Calculated properties

crystal & symmetry & case & method & density of states within about 0.4 eV of the Fermi level [states/eV per atom] \\
\hline
tetragonal Nb3W4Mo & I4/mmm & at 10 gigapascals & r2SCAN meta-GGA & 0.482 \\